Computed values

1. Mn2Co3Al [Cmmm], Al and Mn on each other's sites, charge: 0: DFT-r2SCAN formation energy of a close antisite pair 0.15 eV
2. α-SrSiO3 [C2/c], Si and Sr on each other's sites, charge: 0: DFT-r2SCAN (remark: ends as another defect, in which an exchanged atom lies far from the site that it was given) formation energy of a close antisite pair 7.18 eV